C diffusion along the Σ7 (21-30)[0001] symmetric tilt grain boundary in hcp Ru was studied in PBEsol (remark: the same calculation in r2SCAN missed its lab check), where its energy of the substitutional C above the most stable state of C there equals 0.80 eV and its energy of the interstitial C above the most stable state of C there equals 0.00 eV.